{"formula": "gaseous GeFBr", "case": "name: bromofluorogermylene", "xc": "ωB97M-V without VV10//ωB97X-D3(BJ)", "μ [D]": 2.43}
{"formula": "NH₂(ads) on Ir(111) with an initial acetylacetonate coverage of 1.9 per nm²", "case": "1.61 nm² cell, acac: acetylacetonate", "xc": "rev-vdW-DF2", "shortest N-Ir distance (adsorbate N, surface Ir) [Å]": 2.10, "d(N–H) in the adsorbate [Å]": 1.02}
{"formula": "4H-SiC", "sg": "P63mc", "case": "Ti on C's site, 4H polytype, hexagonal (h) C site, charge +2, Ti relaxed off the site, like an interstitial beside a vacancy, no free-carrier scattering, averaged over directions", "xc": "r2SCAN + T-matrix and Boltzmann transport", "remark": "this method missed its lab check on dopants that give free carriers; the defect's scattering is probably a little low", "concentration of defects at which the phonon thermal conductivity at 300 K falls by 10% [per cm³]": 2.4e+18, "concentration of defects at which the phonon thermal conductivity at 300 K falls by 50% [per cm³]": 4e+19}
{"formula": "Co (0001), bare", "case": "reaction MoCp2H2 → C10H11Mo* + H* (by C-H scission; MoCp2H2 = bis(cyclopentadienyl)dihydridomolybdenum), supercell area of 0.84 nm²", "xc": "optB88-vdW//r2SCAN+rVV10", "remark": "not checked against measurements", "reaction energy with the products still adsorbed, referenced to the separated reactants [eV]": -2.02}
{"formula": "wurtzite ZnO", "case": "zinc-site magnesium paired with a zinc-site vacancy (MgZn–VZn), charge 0, spin 1, about C1 symmetry, nucleus: Zn with 4 O at 1.93 to 2.01 Å, 3.97 Å from the atom with the most spin", "xc": "r2SCAN on HSE06 geometries", "⁶⁷Zn quadrupolar coupling constant CQ [MHz]": 10.9, "site spin magnetisation (Voronoi-cell integration) [electrons]": 0.015}
{"formula": "wurtzite GaN", "sg": "P63mc", "case": "Mn on Ga's site, net spin 4 μB at charge 0 and 5 μB at charge -1", "xc": "DD-r2SCAN + one-dimensional multiphonon theory with HSE06 coupling", "remark": "from an extrapolated curve; other routes probably dominate; such values missed their lab check badly, and real capture can be far faster", "hole trapping cross-section at 300 K, direct multiphonon mechanism, trap charge -1 before capture [cm²]": 4.6e-20}
{"formula": "bare (110)-oriented molybdenum surface", "case": "C atom (in C5H5Ru; bonded to H, 2 C and Ru; one of 5 alike) of the adsorbed product of the step RuCp2 → Ru(C5H5)* + C5H5*, areal coverage of 0.89 per square nanometer", "xc": "RPBE ΔSCF on r2SCAN+rVV10 geometries", "remark": "not checked against measurements; the product may have lower forms", "work-function-corrected C 1s BE shift (adsorbate-free surface Φ added) relative to C bonded to H, 2 C and Ru in gas-phase Ru(C5H5)2 [eV]": -1.13}
{"formula": "Sn-doped polar orthorhombic (Pca2_1) HfO₂ with Sn on 3.12% of the cation sites and uncompensated vacancies on 1.56% of the O sites", "case": "zero stress, single Hf₃₁SnO₆₃ SQS cell, homogeneous polarization switching with polar and spacer layers interchanged", "xc": "DFT (LDA)", "remark": "not checked against measurements", "reaction energy of polarization switching, E_final − E_initial, without dopant rearrangement [meV per formula unit]": 21.2, "spontaneous polarization Ps (half the switched charge along c) [μC cm⁻²]": 54.6}